First-principles data

(101)-oriented alpha-cristobalite SiO$_{2}$ with 4.9 Q3 Si-OH surface sites per nm², band of the Si-O stretch of OH bonded to Si (mixed with the bend of OH bonded to Si; motion of the slab's own bonds; the 3rd highest in wavenumber of 3 such; one mode per cell) at the reacting site after the step O-H* + SiPh(OMe)3 → O-SiPh(OMe)2* + MeOH, in-plane cell area of 1.6 nm² | DFT (PBEsol) (remark: such values missed their lab check in r2SCAN+rVV10; another conformer than in r2SCAN+rVV10; the product may have lower forms) | harmonic wavenumber: 892 cm-1
monoclinic zirconia [P2$_{1}$/c], complex of O-site C and Zr-site Si, charge -2, at a 4-fold site of O, C1 symmetry, local vibrational mode: the highest of 2, shared by the defect's Si and C | DFT (r2SCAN) (remark: its lab check passed, but had no case like this; the structure may be metastable in r2SCAN) | harmonic wavenumber: 869 cm-1 | harmonic wavenumber (³⁰Si in place of ²⁸Si at the defect's Si): 862 cm-1 | harmonic wavenumber (¹³C in place of ¹²C at the defect's C): 862 cm-1 | harmonic wavenumber (¹⁸O in place of ¹⁶O at an O 1.66 Å from the defect's Si): 866 cm-1
(0001)-oriented α-Al$_{2}$O$_{3}$ with a bare surface, band of the symmetric Si-C stretch of CH3 bonded to Si (mixed with the Al-O stretch of O bonded to three Al and Si; one mode per cell) at the reacting site after the step SiMe3(NMe2) → SiMe3* + NMe2*, in-plane cell area of 1.4 nm² | rev-vdW-DF2 (remark: such values missed their lab check in r2SCAN+rVV10; other bonds also changed, which the equation doesn't show; the product may have lower forms) | harmonic wavenumber: 641 cm-1
InGaZnO$_{4}$ (amorphous, surface OH: 6.9 nm⁻²), band of the Al-O stretch of OH bonded to Al and Zn (mixed with the Al-O stretch of OH bonded to Al and In; one mode per cell) at the reacting site after the step O-AlCl2* + H2O → O-AlCl(OH)* + HCl (earlier: AlCl3 monomer binds at O-H and loses Cl as HCl), in-plane cell area of 1.2 nm² | rev-vdW-DF2 (remark: such values missed their lab check in r2SCAN+rVV10; one small patch, and a learned potential made the glass; the product may have lower forms) | harmonic wavenumber: 652 cm-1
hydroxylated monoclinic HfO2(-111), with 2.3 terminal OH and 2.3 bridging OH per nm², band of the O-H stretch of OH bonded to two Hf (one mode per cell) at the reacting site before the step O-MoF5* + H2O → O-MoF4(OH)* + HF (earlier: MoF6 binds at O-H and loses F as HF), 1.3 nm² cell | DFT (PBEsol) (remark: such values missed their lab check in r2SCAN+rVV10; other bonds also changed, which the equation doesn't show) | harmonic wavenumber: 3728 cm-1
zinc-blende ZnS(110), with one H2S for each top Zn, a third of them split into SH and H, band of the S-H stretch of weakly hydrogen-bonded SH2 bonded to Zn (the higher in wavenumber of 2 such; one mode per cell) at the reacting site before the step S-H* + HfCl4 → S-HfCl3* + HCl, 1.2 nm² cell | DFT (PBEsol) | harmonic wavenumber: 2280 cm-1
4H-SiC [P63mc], vanadium (V, which isn't a vacancy) on Si's site next to interstitial C, 4H polytype, charge 0, Cs symmetry, local vibrational mode: the 2nd highest of 3, an asymmetric Si-C-V stretch | PBEsol at r²SCAN's lattice (remark: may lie within the host's longitudinal optical band) | harmonic wavenumber: 991 cm-1
aluminum arsenide, complex of Al-site Si and As-site Te, charge 0, C3v symmetry, local vibrational mode: the highest of 3, 2-fold degenerate, in a phonon gap | HSE06 at r²SCAN's lattice (remark: its lab check passed, but had no case like this) | harmonic wavenumber (64-site cell, one k-point): 328 cm-1
β-Si$_{3}$N$_{4}$(0001) with NH$_{2}$ and NH coverages of 6.0 and 6.0 nm⁻², band of the scissor of NH2 bonded to Hf and Si (3 modes per cell) at the reacting site after the step N-H* + HfBr4 → N-HfBr3* + HBr, in-plane cell area of 1.5 nm² | rev-vdW-DF2 (remark: such values missed their lab check in r2SCAN+rVV10; the product may have lower forms) | harmonic wavenumber (intensity-weighted mean): 1504 cm-1
clean Mo(110), loss peak (mostly the symmetric C-H stretch of CH3 bonded to O) in the infrared difference spectrum (after less before, reacting groups only, field normal to the surface, 20 cm-1 line width) of the step OMe* → H2C=O* + H* (earlier: OMe is adsorbed alone), in-plane cell area of 1.1 nm² | r²SCAN+rVV10 (remark: such values missed their lab check in r2SCAN+rVV10; the product may have lower forms) | harmonic wavenumber: 2999 cm-1
(110)-oriented silicon with hydrogen surface termination outside the reaction site, band of the Si-H stretch of SiH bonded to three Si (one mode per cell) beside the reacting site before the step SiH2Cl2(g) → SiHCl2* + H* (at two bonded surface atoms (bare Ge and bare Ge)), in-plane cell area of 1.3 nm² | rev-vdW-DF2 | harmonic wavenumber: 2065 cm-1
(110)-oriented germanium with hydrogen surface termination outside the reaction site, band of the Ge-H stretch of GeH bonded to three Ge (2 modes per cell) beside the reacting site before the step Si2H6(g) → Si2H5* + H* (at two bonded surface atoms (bare Ge and bare Ge)), in-plane cell area of 1.4 nm² | rev-vdW-DF2 | harmonic wavenumber (intensity-weighted mean): 1937 cm-1